Simulation summary

## reaction Cu(hfac)(vtms)(g) + 8 O3(g) + 5/2 H2(g) → Cu(s) + vtms(g) + 5 CO2(g) + 8 O2(g) + 6 HF(g), hfac: hexafluoroacetylacetonate, vtms: vinyltrimethylsilane, SiC5H12
ωB97M-V with measured sublimation enthalpies results
remark: this method missed its lab check
reaction enthalpy ΔH at T = 298 K: -35.12 eV

## reaction of 10 TiF₄(g) with 12 SiHCl₃(g) to give TiSi₂(s), 9 TiCl₄(g), 10 SiF₄(g) and 6 H₂(g)
ωB97M-V with measured sublimation enthalpies and rev-vdW-DF2's formation energy of the solid results
remark: this method missed its lab check
reaction enthalpy ΔH at T = 298 K: -10.67 eV

## reaction 2 Ni(EtCp)2(g) + 3 Al(CH3)3(g) + 5/2 H2(g) → Ni2Al3(s) + 4 cyclo[C(CHCH3)CHCHCHCH](g) + 9 CH4(g)
ωB97M(2) with measured sublimation enthalpies and rev-vdW-DF2's formation energy of the solid results
remark: the same calculation in ωB97M-V missed its lab check
reaction enthalpy ΔH at T = 298 K: -3.32 eV

## reaction 5 Ti(CH3)2Cp2(g) + 3 SiH3CH3(g) → Ti5Si3(s) + 10 CpH(g) + 13/2 C2H4(g) + 6 H2(g)
ωB97M(2) with measured sublimation enthalpies and rev-vdW-DF2's formation energy of the solid results
remark: the same calculation in ωB97M-V missed its lab check
reaction enthalpy ΔH at T = 298 K: 10.00 eV

## reaction Mo(CH2CHCH2)Cp(CO)2(g) + 23/3 O3(g) → Mo(s) + 10 CO2(g) + 5 H2O(g)
CCSD(T) with measured sublimation enthalpies results
reaction enthalpy ΔH at T = 298 K: -63.57 eV

## reaction Ru(PhEt)(chd)(g) + 5/2 CH3OH(g) → Ru(s) + 7 C2H4(g) + 5/2 CO(g), PhEt: ethylbenzene, chd: 1,3-cyclohexadiene
ωB97M-V with measured sublimation enthalpies results
remark: this method missed its lab check
reaction enthalpy ΔH at T = 298 K: 3.81 eV

## reaction Sc(MeCp)3(g) + SiH3Cl(g) → ScSi(s) + 3 cyclo[C(CH2)CHCHCHCH](g) + 5/2 H2(g) + HCl(g)
CCSD(T) with measured sublimation enthalpies and rev-vdW-DF2's formation energy of the solid results
reaction enthalpy ΔH at T = 298 K: 6.00 eV

## the reaction W((CH3)3CN)2(N(CH3)2)2(g) + 5 chd(g) → W(s) + 5 cyclo[CH2CH2CH2CH2CHCH](g) + 2 CH3C(CH2)CH3(g) + 4 HCN(g), chd: 1,3-cyclohexadiene
ωB97M(2) with measured sublimation enthalpies results
remark: the same calculation in ωB97M-V missed its lab check
reaction enthalpy ΔH at T = 298 K: 1.49 eV